{"formula": "formation of RuCl(CO)₃* and CH₃C(CH₂)CH₃* from Ru(CH₃C(CH₂)CH₃)Cl(CO)₃* on RuAl(110) terminated by both Al and Ru atoms", "xc": "RPBE//rev-vdW-DF2", "remark": "this method puts whole depositions too far uphill; a ligand is bound by another atom than usual", "reaction energy with each species adsorbed separately [eV]": -0.06}
{"formula": "Ga-Zn-O in the amorphous phase (Ga:Zn at. ratio 2:1)", "case": "Zn atom (bonded to 4 O; to 3 O without the defect; 3.77 Å from the defect) at an O vacancy holding one H (charge -1; as H on metal; the missing O was bonded to 2 Ga and 1 Zn; nearest metals Ga at 1.4 Å, Zn at 1.8 Å, Ga at 2.2 Å, Ga at 3.1 Å and Ga at 3.2 Å)", "xc": "LAK on r2SCAN geometries", "remark": "such values missed their lab check; a learned potential made the glass; metals trap two of the electrons", "zinc-67 quadrupolar coupling C_Q [MHz]": -28.2}
{"formula": "the reactant complex of the gas-phase abstraction Ir(acac)(cod) + CH3 → Ir(CH3C(O)CHC(CH2)O)(cod) + CH4", "case": "doublet; acac: acetylacetonate, cod: 1,5-cyclooctadiene", "xc": "ωB97X-D3(BJ)", "C–H distance (bond broken in the reaction) [Å]": 1.10, "bond order (Mayer) of the C–H bond broken on going from reactants to products": 0.95, "C–H distance (bond formed in the reaction) [Å]": 4.45, "Mayer bond order of the C–H bond formed in the reaction": 0.00}
{"formula": "ZB gallium(III) arsenide", "case": "nearest-neighbor V_As–Si_As pair, net spin 0 μB at charge 0 and 1 μB at charge -1", "xc": "r²SCAN", "remark": "one charge is never the lowest (negative U); such energies were too low in their lab check", "optical ionization energy (vertical) for electron detrapping from charge -1 [eV]": 0.47, "vertical photoluminescence energy for hole capture at charge -1 [eV]": 0.48}
{"formula": "Mg at the Σ11 (332)[1-10] symmetric tilt grain boundary in fcc Al", "case": "one solute atom per 1.12 nm²", "xc": "RPBE", "remark": "the same calculation in r2SCAN missed its lab check", "E_seg at the most favorable segregation site, relative to a substitutional site in bulk Al (negative if bound) [eV]": -0.23}
{"formula": "glassy HfSiO₄", "case": "reaction Si-O + HBr → Si-Br + H-O of one molecule with one Si-O bond, at one 1.6 Å bond picked for a low transition state and for a low product, with the attacked Si bonded to 4 O, and the leaving O to 2 Si at an angle of 130° to the bond", "xc": "r2SCAN+rVV10", "remark": "this method missed its lab check on reaction energies; a learned potential made the glass; the search is unsure in glasses with a metal; the attacked bond doesn't fully break", "Gibbs energy of reaction Δ_rG (25 °C, all partial pressures 1 bar) [eV]": 0.13, "Gibbs energy of reaction Δ_rG (400 °C, all partial pressures 1 bar) [eV]": 0.73, "Gibbs energy of reaction Δ_rG (900 °C, all partial pressures 1 bar) [eV]": 1.50}
{"formula": "Ru1 Ti1", "sg": "Pm-3m, no. 221", "case": "rhodium diffusion by exchange with a vacancy, on Ru's site, paired with a vacancy of Ru", "xc": "r²SCAN", "remark": "this method missed its lab check; an upper bound", "extrinsic diffusion activation energy (fixed vacancy concentration) [eV]": 4.17}
{"formula": "Co diffusion in bulk Ir", "xc": "RPBE", "remark": "the same calculation in r2SCAN missed its lab check", "ΔE_sub of Co relative to the most stable Co state there [eV]": 0.00, "ΔE(Co_Ir–V_Ir) vs. the lowest-energy Co configuration there [eV]": 1.58}
{"formula": "amorphous In-Ga-Zn oxide (In:Ga:Zn = 2:1:3)", "case": "O atom (bonded to 2 In, 1 Ga and 1 Zn; 3.01 Å from the defect) at an O vacancy (charge +2; the missing O was bonded to 2 In and 2 Zn; nearest metals Zn at 2.1 Å, In at 2.3 Å, In at 2.3 Å, Zn at 2.4 Å and Zn at 3.5 Å)", "xc": "HSE06 on r2SCAN geometries", "remark": "such values missed their lab check; a learned potential made the glass", "NQCC C_Q for ¹⁷O [MHz]": -3.39}
{"formula": "amorphous InGaZnO₄ generated with a cooling rate of 270 K/ps", "case": "O atom (bonded to 2 Ga and 2 Zn; 2.66 Å from the defect) at an O vacancy with one H 3.5 Å away (charge -1; as H on metal; the missing O was bonded to 1 In and 3 Zn; the metals nearest to the vacant site are In at 1.6 Å, In at 1.8 Å, Zn at 2.0 Å, Zn at 3.6 Å and In at 3.9 Å)", "xc": "LAK on r2SCAN geometries", "remark": "such values missed their lab check; a learned potential made the glass; metals trap two of the electrons, and in HSE06 such forms are almost never as stable as charge +1; includes a lasting rearrangement of the glass; the sign means little, as η is near 1", "NQCC C_Q for ¹⁷O [MHz]": -2.42}
{"formula": "fluorinated α-Al2O3(0001), with 15.3 bridging F per nm², after adsorbing 4.4 HF per nm²", "case": "removal of one surface atom as H2O(g), 1.37 nm² cell", "xc": "RPBE//r2SCAN+rVV10", "remark": "not checked against measurements; a rebuilt layer, which a real surface needn't reach; an upper bound", "E_removal (easiest site found, any ligands from the surface) [eV]": 1.00}
{"formula": "bare α-quartz SiO₂(0001) reconstructed into surface Si–O–Si bridges", "case": "etch step (*O)SiF3 + H2O(g) → *OH + SiF3(OH)(g) (H2O breaking the last Si-O back bond; once the site has reacted with 3 HF), 1.44 nm² cell", "xc": "r2SCAN+rVV10", "remark": "one edge is a state of the slab's back", "E_HOMO − E_vac of the slab before reaction [eV]": -8.59, "energy of the lowest unoccupied state of the initial slab, referenced to vacuum [eV]": -2.35, "highest occupied energy level of the slab relative to vacuum after the reaction step and removal of any gaseous product [eV]": -8.23}